When TaCsTeO₆ in P4₁22 (elements: metals) is calculated with DFT (r2SCAN), the lowest formation energy of an A_B + B_A antisite defect pair is 0.21 eV.
We ran DFT (r2SCAN) on MoMgN₂ in P6̄m2 (elements: metals) and found that its lowest formation energy of an A_B + B_A antisite defect pair is 4.80 eV.
When Sn₄Cr₃Sb₃O₂₀ in Cmm2 (elements: metals) is calculated with DFT (r2SCAN), the lowest formation energy of an A_B + B_A antisite defect pair is 0.07 eV.
We ran DFT (r2SCAN) on RbCuGeS3 in C2/c (elements: metals) and found that its lowest formation energy of an A_B + B_A antisite defect pair is 1.32 eV.
We ran DFT (r2SCAN) on HgIr2S5 in C2/m (elements: metals) and found that its lowest formation energy of an A_B + B_A antisite defect pair is 2.36 eV.
When NbScMn₂O₆ in R3 (elements: metals) is calculated with r²SCAN+U, the lowest formation energy of an A_B + B_A antisite defect pair is 0.03 eV.
When Be₁₇Nb₂ in R3̄m (elements: metals) is calculated with DFT (r2SCAN), the lowest formation energy of an A_B + B_A antisite defect pair is 2.91 eV.
We ran DFT (r2SCAN) on InRh₂Ba₂ in C2/c and found that its lowest formation energy of an A_B + B_A antisite defect pair is 0.99 eV.
We ran DFT (r2SCAN) on Ta₄ThS₈ in P6₃/mmc (elements: metals) and found that its lowest formation energy of an A_B + B_A antisite defect pair is 4.38 eV.
We ran DFT (r2SCAN) on Sn₄RhSr in Cmcm and found that its lowest formation energy of an A_B + B_A antisite defect pair is 1.60 eV.
When WZrSi in Pnma (elements: metals) is calculated with DFT (r2SCAN), the lowest formation energy of an A_B + B_A antisite defect pair is 1.84 eV.
When ScCuSb in P3m1 (elements: metals) is calculated with DFT (r2SCAN) (remark: another defect is cheaper), the lowest formation energy of an A_B + B_A antisite defect pair is 1.81 eV.
When WSi2P4 in R3m (elements: metals) is calculated with DFT (r2SCAN), the lowest formation energy of an A_B + B_A antisite defect pair is 6.27 eV.
When IrLaSe₃ in Pnma (elements: metals) is calculated with DFT (r2SCAN), the lowest formation energy of an A_B + B_A antisite defect pair is 3.33 eV.
We ran DFT (r2SCAN) on NbOsSi2 in Pbam (elements: metals) and found that its lowest formation energy of an A_B + B_A antisite defect pair is 2.18 eV.
When GaScSr₂Se₅ in Cmc2₁ (elements: metals) is calculated with DFT (r2SCAN), the lowest formation energy of an A_B + B_A antisite defect pair is 1.45 eV.